Simulation summary

formula  space group  system  theory  computed gap between filled and empty levels [eV]
Ca5 H1 P3  P6₃/mcm  neutral Ca self-interstitial, periodic cell with 36 atoms  LDA  0.000
ordered GaAs₀.₅Sb₀.₅  P1  substitutional P impurity at the Sb site (site 3 of 4), 1-in-8 replacement  PBEsol  0.022